Calculated properties

| compound | space group | case | theory | remark | result |
|---|---|---|---|---|---|
| Q³ α-cristobalite SiO₂(101) surface (4.9 SiOH nm⁻²) | - | band of the Si-O stretch of OH bonded to Si (mixed with the motion of the slab's own bonds; bend of OH bonded to Si; the higher in wavenumber of 2 such; 2 modes per cell) at the reacting site after the step O-SiH2I* + H2O → O-SiH2(OH)* + HI (earlier: SiH2I2 binds at O-H and loses I as HI), A_cell = 1.6 nm² | rev-vdW-DF2 | such values missed their lab check in r2SCAN+rVV10; the product may have lower forms | intensity-weighted mean harmonic frequency 925 1/cm |
| GaN (gallium nitride) | - | N–N defect pair (Nᵢ–Nᵢ), charge +1, C1 symmetry, local vibrational mode: the 3rd highest of 7, shared by the defect's N and N | PBEsol at r2SCAN's lattice | - | harmonic frequency ω 1095 1/cm |
| a-InGaZnO₄ terminated by OH at an areal density of 6.9 nm⁻² | - | band of the rock of CH2 bonded to C and N (mixed with the rock of CH3 bonded to C; the higher in wavenumber of 2 such; one mode per cell) at the reacting site before the step O-H* + O-SiH2(NEt2)* → (O)2SiH2* + HNEt2 (earlier: SiH2(NEt2)2 binds at O-H and loses NEt2 as HNEt2), A_cell = 1.2 nm² | rev-vdW-DF2 | such values missed their lab check in r2SCAN+rVV10; one small patch, and a learned potential made the glass | harmonic frequency ω 1187 1/cm |
| bare buckled-dimer Si(100)-p(2×2) surface | - | band of the antisymmetric N-C stretch of CH3 bonded to N (the highest in wavenumber of 3 such; one mode per cell) at the reacting site after the step HfCp(NMe2)3 → Hf(C5H5)(NMe2)2* + NMe2*, A_cell = 1.2 nm² | r2SCAN+rVV10 | the product may have lower forms | harmonic frequency ω 1180 1/cm; harmonic band position after H → D exchange 1172 1/cm |
| β-Si₃N₄(0001) functionalized with NH₂ at 6.0/nm² and NH at 6.0/nm² | - | gain peak (mostly the N-H stretch of hydrogen-bonded NH bonded to two Si) in the infrared difference spectrum (after less before, reacting groups only, field normal to the surface, 20 cm-1 line width) of the step N-H* + HfBr4 → N-HfBr3* + HBr, A_cell = 1.5 nm² | r2SCAN+rVV10 | such values missed their lab check in r2SCAN+rVV10; the product may have lower forms | harmonic frequency ω 3105 1/cm |
| monoclinic HfO₂ | P2₁/c, no. 14 | Lu–S defect pair (LuHf–SO), charge +3, at a 3-fold site of O, C1 symmetry, local vibrational mode: the 2nd highest of 2, mainly a stretch of O-S | PBEsol at r2SCAN's lattice | its lab check passed, but had no case like this; may lie within the host's longitudinal optical band | harmonic frequency ω 819 1/cm |
| uncovered (0001) face of ruthenium | - | band of the antisymmetric deformation of CH3 bonded to Al and Ru (2 modes per cell) at the reacting site after the step AlMe3 → AlMe2* + Me*, A_cell = 1.0 nm² | r2SCAN+rVV10 | such values missed their lab check in r2SCAN+rVV10; the product may have lower forms | intensity-weighted mean harmonic frequency 1407 1/cm; harmonic band position after H → D exchange 1019 1/cm |